Calculated properties

Within r²SCAN ΔSCF, Si incorporated on the Al sublattice adjacent to an Al monovacancy in aluminium arsenide (AlAs) (charge -2, atom: As with 3 Al at 2.40 to 2.41 Å, 2.2 Å from the defect) (remark: such values missed their lab check; one k-point can split like atoms by about 0.3 eV) is found to have an initial-state part of the As 3d shift (relative to the perfect crystal) of -1.45 eV.